Simulation summary

With PBE0-D3(BJ) on r2SCAN+rVV10 geometries, we obtain for one Ar atom in SnO<sub>2</sub> in the amorphous state (at one supercell's bottleneck, with a closest Ar–O contact of 2.51 Å and its centre 1.53 Å from the nearest atom of the empty host) (remark: not checked against measurements; a learned potential made the glass; bonds of the glass change; what the saddle joins is unconfirmed; a lower path may be missing; the top is approximate, as no saddle converged) an activation energy for permeation, from the gas phase to the top of the easiest path through the glass of 5.42 eV and a bottleneck energy of the easiest diffusion path through the glass, relative to the most stable site of 3.22 eV. With r2SCAN+rVV10, we obtain for a freestanding (001)-oriented Hf<sub>0.5</sub>Zr<sub>0.5</sub>O<sub>2</sub> thin film 6 cation layers thick, cut from the ferroelectric orthorhombic Pca2_1 phase (polar axis ∥ c, Hf–Zr alternating planes, 1×2 cell, 2(OH⁻ on +P face + H⁺ on −P face), 1 Mg on Hf and 1 V_O per 53 Å² cell, dopants away from both surfaces in the middle layers) (remark: not checked against measurements; the doped film is only metastable) an average ECN of Mg of 5.5, a mean Mg bond distance of 2.064 angstrom, a mean Mg Bader charge of 1.69 e, a distance from the O vacancy to the nearest Mg atom of 3.24 angstrom and an average bond vector change in regions remote from the dopants of 0.09 angstrom. Calculations on the recoil ejection of Ti from the surface of bare C54-TiSi2(001) (outward normal recoil of Ti (2 Ti-Ti, 8 Ti-Si surface bonds, depth 0.07 Å below the top atom), cell area 1.57 nm², 0 K) with r2SCAN molecular dynamics (remark: not checked against measurements; the free atom's calculated spin isn't the real one's; from the kinematics of one elastic head-on hit from behind, so not a sputtering threshold) yield an E<sub>min</sub> for He ions to deliver the threshold recoil of 24.4 eV, an E<sub>min</sub> for Ne ions to deliver the threshold recoil of 8.32 eV, an E<sub>min</sub> for Ar ions to deliver the threshold recoil of 7.00 eV, an E<sub>min</sub> for Kr ions to deliver the threshold recoil of 7.50 eV, an E<sub>min</sub> for Xe ions to deliver the threshold recoil of 8.87 eV and a threshold electron energy for knock-on ejection of 134 keV. Calculations on the breaking of the Nb-O bond in a cluster model of Nb2O5, NbO(OH)2-ONbO(OH)2, by aqueous H2O2 along a pathway that preserves the latter's O-O bond (3 added explicit waters, c(etchant) = 1 mol/L, via initial addition of the new group to the metal) with PBE0-D3(BJ)/SMD//B3LYP-D4 (remark: this method missed its lab check; includes the metal's uptake of water; the metal may hold too few waters; forms with a further bridge, which can be much lower, were left out) yield a Gibbs energy ΔG at 25 °C of the third intermediate referenced to the separated reactants (uncleaved bond, new ligand other than water at the metal centre) of -30.3 kJ mol⁻¹ and a Gibbs free energy of the product complex relative to the separated reactants at 25 °C of -8.0 kJ mol⁻¹. With r²SCAN, we obtain for an O atom (bonded to 3 In; 2.57 Å from the defect) at interstitial H (charge -1; as a hydroxyl; nearest metals In at 2.4 Å, In at 2.5 Å, Zn at 2.6 Å, Zn at 2.8 Å and In at 3.0 Å) in indium zinc oxide (amorphous, 1 In per 3 Zn) (remark: not checked against measurements; a learned potential made the glass; it may ionize in a larger cell; metals trap two of the electrons, and in HSE06 such forms are almost never as stable as charge +1; without the cell's charged background, about 0.2 eV higher per unit of positive charge; with the core hole its sign may differ) an initial-state O 1s core-level binding energy shift relative to the O average in the defect-free film of -0.43 eV and an initial-state contribution to the O 1s binding energy shift, referenced to the same atom with no defect present of -0.11 eV. With r2SCAN+rVV10, we obtain for the band of the O-H stretch of weakly hydrogen-bonded OH bonded to Si (the lower in wavenumber of 2 such; 2 modes per cell) at the reacting site before the step O-H* + MoCl5 → O-MoCl4* + HCl on alpha-cristobalite SiO<sub>2</sub> (101) surface carrying 4.9 × 10¹⁴ single silanols/cm² (slab model with a cell area of 1.6 nm²) a bond length averaged over the stretching bonds of 0.968 angstrom, a bond-parallel Cartesian force constant k<sub>∥</sub> between the two bonded atoms of 47.1 eV/Å² and a H-bond length d(H···O) of 2.30 angstrom. With G0W0@ωB97X-D3(BJ)//ωB97X-D3(BJ), we obtain for gaseous MgH2 (name: magnesium dihydride) a binding energy of the occupied level numbered 1 from the HOMO, degenerate sets counted once of 9.9 eV. Calculations on a Hf atom (bonded to 7 O at 2.04 to 2.36 Å; 3.1 Å from the defect's centre; 3.0 Å into the amorphous HfO2 from the interface) at an O vacancy with added 2 H (charge 0; at the interface) in a stack of HfO2 on Si(001) with PBEsol ΔSCF on HSE06 geometries (remark: atoms' shifts narrowly missed their lab check; one small model of the interface; the frozen core made Hf's shifts 21% too large in test molecules) yield a Hf 4f binding energy shift relative to the average inside the defect-free amorphous HfO<sub>2</sub> of -0.14 eV, a Hf 4f ΔBE (initial-state part, ref. mean BE inside a-HfO<sub>2</sub> without the defect) of -0.03 eV and a core-hole relaxation contribution to the Hf 4f chemical shift vs. the defect-free a-HfO<sub>2</sub> interior average of -0.11 eV. Calculations on the reaction Ru(Me-amd)2(CO)2* → Ru(Me-amd)(CO)2* + Me-amd* on Ru(0001) precovered with 1.9 Me-amd per nm² (1.59 nm² cell, Me-amd: N,N'-dimethylacetamidinate) with optB88-vdW//rev-vdW-DF2 (remark: the same calculation in rev-vdW-DF2 missed its lab check on clean surfaces' barriers) yield a barrier height from the adsorbed reactant to the transition state of 0.47 eV and an apparent activation energy relative to the gas-phase reactant of -3.13 eV. With r²SCAN, we obtain for a Zn atom (bonded to 5 O; to 4 O without the defect; 2.80 Å from the defect) at interstitial H (charge -1; as a hydroxyl; nearest metals Zn at 2.4 Å, Zn at 2.5 Å, Zn at 2.5 Å, Zn at 2.8 Å and Zn at 3.1 Å) in amorphous Ga-Zn oxide (Ga:Zn = 1:5) (remark: such values missed their lab check; a learned potential made the glass; it may ionize in a larger cell; metals trap two of the electrons, and in HSE06 such forms are almost never as stable as charge +1) a C_Q (e²qQ/h) of ⁶⁷Zn of -15.1 MHz and an electric field gradient asymmetry parameter of 0.82. With RPBE//rev-vdW-DF2, we obtain for Si<sub>3</sub>H<sub>8</sub> adsorbed on the Si-terminated (10-12) face of TaSi<sub>2</sub> after preadsorption of 7.9 CH<sub>3</sub>O species per nm² (periodic surface cell of 1.53 square nanometres) (remark: the layer has a lower arrangement that the search missed; the search may have missed a lower arrangement of the layer; may include a further rebuilding of the surface; a rough estimate, and no saddle; the path's top lies elsewhere) an E<sub>barrier</sub> for adlayer penetration, from the gas phase of 3.65 eV. Calculations on the band of the antisymmetric Al-O stretch of OH bonded to three Al (7 modes per cell) on chlorinated α-Al2O3(0001), with 5.1 terminal Cl and 5.1 bridging OH per nm² (slab model with a cell area of 1.4 nm²) with r2SCAN+rVV10 (remark: not checked against measurements) yield an infrared intensity per cell for polarization perpendicular to the surface of 96 km/mol. With r²SCAN, we obtain for a freestanding (101) thin film (t = 0.75 nm) of tetragonal CuAl<sub>2</sub> (copper dialuminide) [I4/mcm] (12 atomic layers, Al termination top and bottom, bulk-truncated d<sub>12</sub>(Al–Cu) = 0.34 Å, ordered O adatoms (4.3 nm⁻²) on the top face only, 300 K, I ∥ [1-1-1], site-projected within atomic spheres) a proportion of the total ballistic conductance G<sub>bal</sub> in atomic plane 12 from the top (a plane of aluminum) of 5.6 %. With r2SCAN+rVV10, we obtain for a single silver adatom on a bare GaAs(110) surface a d<sub>min</sub>(adatom–Ga) at the lowest-energy adsorption site of 2.61 angstrom, a vertical adatom height in the most favourable adsorption site, referenced to the clean surface's outermost atom of 0.72 angstrom, a net Bader charge at the lowest-energy adsorption site of 0.11 e and a magnitude of the adatom's Hirshfeld magnetic moment (spin only) at the lowest-energy site of 0.28 Bohr magnetons. Calculations on CHCCHCHO adsorbed on Rh(100) with rev-vdW-DF2 yield a d<sub>min</sub>(C–Rh), adsorbate C to surface Rh of 2.04 angstrom, a d<sub>min</sub>(O–Rh), adsorbate O to surface Rh of 2.02 angstrom, a r<sub>max</sub>(C–H), adsorbate-internal bonds of 1.10 angstrom, a d<sub>max</sub>(C-C) within the adsorbate of 1.45 angstrom and a carbon–oxygen bond length in the adsorbate of 1.38 angstrom. With RPBE//rev-vdW-DF2, we obtain for *SiCl<sub>2</sub>I → *SiClI + *Cl on the Si/Ti-terminated Ti<sub>5</sub>Si<sub>3</sub>(0001) facet (remark: not checked against measurements; the program warned about an electronic state) a reaction energy with each species adsorbed separately of -1.28 eV. Calculations on a Si atom (bonded to 2 O at 1.64 to 1.69 Å, 1 C at 1.86 Å and 1 Si at 2.48 Å; 1.5 Å from the defect's centre; 0.6 Å into the amorphous SiO2 from the interface) at an O vacancy (charge 0; 1.7 Å into the amorphous SiO2 from the interface) in a stack of SiO<sub>2</sub>/4H-SiC(11-20) interface with PBEsol ΔSCF on HSE06 geometries (remark: atoms' shifts narrowly missed their lab check; one small model of the interface; the frozen core made Si's shifts 12% too large in test molecules; includes this model's interface dipole) yield a ΔE<sub>B</sub>(Si 2p) relative to the mean E<sub>B</sub> inside the 4H-SiC without the defect of 0.83 eV, an initial-state component of the Si 2p binding-energy shift, referenced to the average peak position inside pristine 4H-SiC of 0.62 eV and a screening contribution to the Si 2p binding-energy shift, referenced to the average peak position inside the 4H-SiC without the defect of 0.21 eV. Calculations on a sulfur atom occupying a germanium lattice site (S<sub>Ge</sub>) in zinc-blende GeSi (ordered model, charge q = 0) with PBEsol (partly with r2SCAN force constants) + T-matrix and Boltzmann transport (remark: the same calculation in r2SCAN missed its lab check; rough, as its electronic state depends on the k-points; the real, disordered material conducts heat much less well; the force constants are rough) yield a threshold defect concentration (10% decrease in lattice thermal conductivity κ<sub>lat</sub>, 300 K) of 5.3e+17 cm^-3 and a threshold defect concentration (50% decrease in lattice thermal conductivity κ<sub>lat</sub>, 300 K) of 1.6e+19 cm^-3. Calculations on an ordered monolayer of the thiol C10H5F17S (R-SH → RS* + ½ H2, R = 1H,1H,2H,2H-perfluorodecyl) on bare WC(0001), ending in W (3.42 molecules/nm², 1 per cell) with r2SCAN+rVV10 on rev-vdW-DF2 geometries (remark: this kind of calculation missed its lab check; such changes were mostly too negative) yield a WF shift vs. uncoated substrate of -0.95 eV. With harmonic transition-state theory on RPBE//rev-vdW-DF2, we obtain for SiHCl<sub>3</sub>* scission to SiCl<sub>3</sub>* + H* on Si-terminated IrSi (011) (axis convention b < a < c) precovered by 7.6 Si nm⁻² (periodic surface cell of 1.57 square nanometres) (remark: may be too fast, as any rise to the separated fragments isn't counted; the reactant is unbound in this method, so this means little) a log10 of the rate constant of the forward reaction in s⁻¹ at 200 °C of 8.1, a log10 of the rate constant of the forward reaction in s⁻¹ at 300 °C of 8.8 and a log10 of the rate constant of the forward reaction in s⁻¹ at 400 °C of 9.2. With HSE, we obtain for an O atom (bonded to 3 Ga at 1.82 to 1.98 Å; 4.4 Å from the defect's centre; 5.9 Å into the β-Ga2O3 from the interface) at an O vacancy with added 2 H (charge +4; 2.5 Å into the β-Ga2O3 from the interface) in a stack of amorphous Al<sub>2</sub>O<sub>3</sub> film on a β-Ga<sub>2</sub>O<sub>3</sub>(-201) substrate (remark: one small model of the interface; the glass has partly ordered; includes a wider rearrangement of the stack; atoms move off their sites; the passivant doesn't stay bonded at the defect) a ground-state IAO charge of O of -0.77 e. With rev-vdW-DF2, we obtain for the W-on-Mo substitutional defect in unsupported monolayer 2H-MoS<sub>2</sub> subjected to 2% equibiaxial compression (remark: not checked against measurements) a formation energy for q = 0, chemical potentials from bcc W and bcc Mo of 0.18 eV. With r2SCAN-D4//ωB97X-D3(BJ), we obtain for the gas-phase silylation SiBr4 + SiH2Cl2 → SiHCl2SiBr3 + HBr (remark: not checked against measurements) an enthalpy change of the reaction at 298 K of 74.3 kJ mol⁻¹. With LAK on r2SCAN geometries, we obtain for an O atom (bonded to 1 Ga and 2 Zn; 3.82 Å from the defect) at an O vacancy with one H 4.0 Å away (charge -1; as H on metal; the missing O was bonded to 1 Ga and 2 Zn; the metals nearest to the vacant site are Zn at 1.4 Å, Zn at 1.7 Å, Ga at 2.1 Å, Ga at 3.1 Å and Zn at 3.2 Å) in amorphous Ga-Zn oxide (Ga:Zn = 1:2) (remark: such values missed their lab check; a learned potential made the glass; metals trap two of the electrons, and in HSE06 such forms are almost never as stable as charge +1) a ¹⁷O quadrupolar coupling constant C_Q of 4.15 MHz.